First-principles data

formula & symmetry & system & method & remark & result \\
\hline
gas-phase fragmentation of the RuFCl$_{2}$⁻ anion to RuFCl⁻ and atomic chlorine & - & - & ωB97M-V//ωB97X-D3(BJ) & not checked against measurements & dissociation energy at 0 K 3.56 eV \\
low-density amorphous structure of InGaZnO$_{4}$ at 4.75 grams per cubic centimetre & - & O atom (neighbours Ga at 1.78 Å (which has 4 O), Zn at 1.92 Å (4 O), Zn at 1.94 Å (3 O); 2.42 Å from the defect) at an O vacancy holding two H (charge +1; as two H on metals; the missing O was bonded to 1 In and 3 Zn; nearest metals Zn at 1.8 Å, In at 2.0 Å, Zn at 2.1 Å, Zn at 3.0 Å and Zn at 3.1 Å) & LAK on r2SCAN geometries & a learned potential made the glass; the structure isn't a minimum in HSE06; this form is never the stable one in HSE06 & isotropic ¹⁷O hyperfine coupling -35.7 MHz; principal ¹⁷O hyperfine value (smallest in size) -14.6 MHz; principal ¹⁷O hyperfine value (middle in size) -14.9 MHz; principal ¹⁷O hyperfine value (largest in size) -77.6 MHz \\
bare W(110) & - & reaction Hf(MeCp)2Me(OMe) → C14H19HfO* + H* (by C-H scission; Hf(MeCp)2Me(OMe) = methoxo(methyl)bis(methylcyclopentadienyl)hafnium) at a full inhibitor layer of acetylacetone (enol) (bound by Hacac → C5H7O2* + ½ H2; 2.7 per nm²), 1.48 nm² cell & r2SCAN+rVV10 & not checked against measurements; an unconfirmed saddle & transition-state energy (relative to the separated reactants) 1.00 eV; activation barrier (from the adsorbed state) 1.82 eV; shift of the transition-state energy by the inhibitor (inhibited less uninhibited surface, each at its best site) 3.94 eV \\
process e⁻ + Ru(C$_{2}$H$_{4}$)(CO)$_{2}$ → Ru(CO)$_{2}$⁻ + C$_{2}$H$_{4}$ (DEA, gas phase) & - & - & ωB97M-V//ωB97X-D3(BJ) & not checked against measurements & thermochemical threshold energy at 0 K 0.32 eV \\
Si & Fd-3m & ordered alloy with B on 1 of 8 Si sites, neutral Si7B cell of symmetry P-43m & DFT (r2SCAN) & - & mean lattice constant a (of the host's cell) 5.241 Å; volume change per B atom (from the pure host) -17.1 Å³ \\
niobium disilicide & P6$_{2}$22 & (0001) stacking fault, 1/6[2$\bar{1}$$\bar{1}$0] translation across the fault plane & LDA on r2SCAN geometries & the same calculation in r2SCAN missed its lab check & fault energy 417 mJ/m² \\
gas-phase dissociation NEt3⁺ → NEt2 + C2H5⁺ & - & parent molecule: triethylamine & ωB97M-V//ωB97X-D3(BJ) & not checked against measurements & dissociation energy at 0 K 3.78 eV \\
oxygen vacancy (V_O) in the vicinity of the β-Ga$_{2}$O$_{3}$($\bar{2}$01)/amorphous Al$_{2}$O$_{3}$ interface & - & 6.0 Å into the β-Ga2O3 from interface 2, at a site bonded to 4 Ga & DFT (r2SCAN) & one site in one model; a metastable level in HSE06; the same calculation in HSE06 missed its lab check & transition level above valence band of β-Ga2O3 (+1/0) 1.90 eV \\